Calculations on the (101) surface of TiNb [P4/nmm] (11.6 Å film) with DFT-r2SCAN yield a density of states within about 0.2 eV of the Fermi level of 1.515 states/eV per atom. With DFT-HSE06, we obtain for the (100) surface of Mo2As3 [P21/m] (12.0 Å film) a density of states within about 0.2 eV of the Fermi level of 0.181 states/eV per atom. Calculations on the Sc3Mo4(100) surface [I4/mmm] (6.3 Å thin film) with BEEF-vdW yield a density of states within about 0.2 eV of the Fermi level of 1.703 states/eV per atom. With DFT-HSE06, we obtain for the Ti3FeIr2(101) surface [P4/mmm] (14.0 Å thin film) a density of states within about 0.2 eV of the Fermi level of 0.368 states/eV per atom. Calculations on the (001) surface of TiNb2Si6 [C222] (13.1 Å film) with r²SCAN+SOC yield a density of states within about 0.2 eV of the Fermi level of 0.565 states/eV per atom. With DFT-r2SCAN, we obtain for the BaNi2Ge(10-10) surface [P63/mmc] (7.1 Å thin film) (remark: doubtful) a density of states within about 0.2 eV of the Fermi level of 0.690 states/eV per atom. Calculations on the SrIrNiSb2(100) surface [P4/nmm] (9.1 Å thin film) with DFT-r2SCAN yield a density of states within about 0.2 eV of the Fermi level of 0.688 states/eV per atom. Calculations on Cu4In [Imma] with DFT-PBEsol yield a density of states within about 0.2 eV of the Fermi level of 0.304 states/eV per atom. With HISS, we obtain for a (100) thin film of Ti2Al3 (film thickness ~8 Å, {110}-oriented with respect to the parent cubic axes) a density of states within about 0.2 eV of the Fermi level of 0.427 states/eV per atom. Calculations on a two-dimensional structure of MoReS3Te [Pmn21] (1L) with rVV10 (remark: doubtful: the differences between the cells may be largely numerical noise or rounding) yield a density of states within about 0.2 eV of the Fermi level of 0.659 states/eV per atom. With HISS, we obtain for the V5S4(101) surface [I4/m] (8.8 Å thin film) a density of states within about 0.2 eV of the Fermi level of 0.287 states/eV per atom. With DFT-HSE06, we obtain for the (100) surface of Nb2WMo6 [C2/m] (18.2 Å film) a density of states within about 0.2 eV of the Fermi level of 0.540 states/eV per atom. With DFT-r2SCAN, we obtain for the (100) surface of InGa2Sn [P4/nmm] (4.9 Å film) (remark: doubtful) a density of states within about 0.2 eV of the Fermi level of 0.465 states/eV per atom. Calculations on the Zr4TiZn(110) surface [P4/mmm] (6.5 Å thin film) with DFT (LDA) yield a density of states within about 0.2 eV of the Fermi level of 1.383 states/eV per atom. With r²SCAN+SOC, we obtain for the (311) surface of L12 TiPt3 [Pm-3m] (3.5 Å film) a density of states within about 0.2 eV of the Fermi level of 0.841 states/eV per atom. Calculations on Ag4Sn [I4/m] with MS-PBEl yield a density of states within about 0.2 eV of the Fermi level of 0.263 states/eV per atom. Calculations on the Sc3RuPt2(110) surface [P4/mmm] (9.3 Å thin film) with HSEsol (remark: doubtful) yield a density of states within about 0.2 eV of the Fermi level of 0.382 states/eV per atom. With DFT-PBEsol, we obtain for TaMnRuGa [F-43m] a density of states within about 0.2 eV of the Fermi level of 0.842 states/eV per atom, a mean Fermi velocity of 2.093 10⁵ m/s, a spin polarisation near the Fermi level of -81.12 %, a shear modulus (Hill average) of 106.8 GPa, a Young's modulus (Hill average) of 279.4 GPa and an elastic constant C11 of 348.5 GPa. Calculations on the PtAu3(110) surface [Pmmm] (4.6 Å thin film) with DFT-r2SCAN yield a density of states within about 0.2 eV of the Fermi level of 0.621 states/eV per atom. Calculations on a two-dimensional structure of ScGeTe4 [Cmc21] (2L) with rev-vdW-DF2 yield a density of states within about 0.2 eV of the Fermi level of 0.418 states/eV per atom. Calculations on the CaScTiPt2(100) surface [I-4m2] (13.1 Å thin film) with rev-vdW-DF2 yield a density of states within about 0.2 eV of the Fermi level of 1.041 states/eV per atom. With HISS, we obtain for the Zr2ZnN(001) surface [Cmcm] (6.6 Å thin film) a density of states within about 0.2 eV of the Fermi level of 0.345 states/eV per atom. With r²SCAN+SOC, we obtain for the Hf2PtGe2(010) surface [C2/m] (8.1 Å thin film) a density of states within about 0.2 eV of the Fermi level of 0.633 states/eV per atom. Calculations on a (11-20) thin film of BaYZn2Ge2 (with a thickness of about 8 Å, orientation given in the ordered crystal's own axes) with DFT-HSE06 yield a density of states within about 0.2 eV of the Fermi level of 0.592 states/eV per atom. Calculations on the (11-20) surface of PdPt2NiGe2 [P3m1] (8.0 Å film) with HISS yield a density of states within about 0.2 eV of the Fermi level of 0.353 states/eV per atom. With DFT-r2SCAN, we obtain for a (110) film of TbPd2Sn (about 10 Å thick) (remark: doubtful: the cell isn't fully relaxed) a density of states within about 0.2 eV of the Fermi level of 0.905 states/eV per atom, a spin polarisation near the Fermi level of -35.17 % and a largest spin moment on one atom of 6.008 μB. Calculations on the Sc3ZnAl2(110) surface [P4/mmm] (9.3 Å thin film) with DFT-HSE06 yield a density of states within about 0.2 eV of the Fermi level of 0.467 states/eV per atom. With DFT-HSE06, we obtain for the TaPd3(10-11) surface [P63/mmc] (13.2 Å thin film) a density of states within about 0.2 eV of the Fermi level of 0.358 states/eV per atom. Calculations on the ZrPd5In4(101) surface [P4/mmm] (9.8 Å thin film) with DFT-PBEsol yield a density of states within about 0.2 eV of the Fermi level of 0.531 states/eV per atom. Calculations on a (100) thin film of TiPd2Sn (~8 Å thick ({110} of the parent tetragonal lattice), outermost Pd replaced by Ni) with DFT-PBEsol yield a density of states within about 0.2 eV of the Fermi level of 0.948 states/eV per atom, a spin polarisation near the Fermi level of 3.46 % and a largest spin moment on one atom of 0.928 μB. With SG4, we obtain for the Sr5Zn2(100) surface [C2/c] (9.1 Å thin film) a density of states within about 0.2 eV of the Fermi level of 1.283 states/eV per atom. Calculations on the L12 Pt3Sn(311) surface [Pm-3m] (4.8 Å thin film) with DFT-r2SCAN yield a density of states within about 0.2 eV of the Fermi level of 0.633 states/eV per atom.